DFT-PBEsol predicts that RbOs2C6 (Fd-3m) (on the lattice of RbOs2O6) has a magnetic moment of 0.00 μB per atom.
DFT-PBEsol predicts that RuBiO3 (Pm-3m) has a volume of 12.1 Å^3/atom.